Computed values

[r2SCAN meta-GGA] CaSeO3 (space group P21/c), at 300 K: median mean free path of heat-carrying phonons = 17 nm, median velocity of the phonons responsible for heat conduction = 2.8 km/s, κ-weighted median phonon relaxation time = 5.5 ps